Simulation summary

Tl2Fe3S4 (Ibam) by r2SCAN meta-GGA → calculated band gap 0.40 eV
NaTlIn2I4 (P2/m) by HSE06 hybrid DFT → calculated band gap 1.90 eV